Calculated properties

1. zinc gallate (ZnGa2O4), sheet: DFT-PBEsol ionisation energy 5.57 eV